Calculated properties

| Compound | Symmetry | System | Functional | Remark | Result |
|---|---|---|---|---|---|
| wurtzite ZnO | P63mc | Si on Zn's site next to a vacancy of Zn, charge +1, spin 1/2, about C1 symmetry, nucleus: Zn with 4 O at 1.97 to 1.98 Å, 3.56 Å from the atom with the most spin | hybrid DFT (HSE06) | the sign means little, as η is near 1 | eQV_zz/h (⁶⁷Zn) -1.62 MHz; electric field gradient asymmetry parameter 0.90 |
| IGZO | P2/m, monoclinic | hafnium replacing indium next to a native oxygen interstitial (Hf(In)–O(i)), Ga and Zn ordered in rows, charge 0, spin 1/2, on the In site with 6 O at a mean 2.19 Å, about Cs symmetry, nucleus: Zn with 6 O at 2.02 to 2.26 Å, 2.07 Å from the atom with the most spin | r2SCAN on HSE06 geometries | this charge is never the stable one | eQV_zz/h (⁶⁷Zn) 14.6 MHz; Voronoi spin population of the atom -0.001 electrons |